- RbMnRhCl6 (P312): r²SCAN+U+rVV10 electron effective mass 9.20 m_0
- Na2HgGeS4 (I-4): r²SCAN+rVV10 electron effective mass 0.33 m_0
- KNaSO4 (P-3m1): r²SCAN electron effective mass 0.54 m_0
- hexagonal Y(OH)3: r²SCAN electron effective mass 0.63 m_0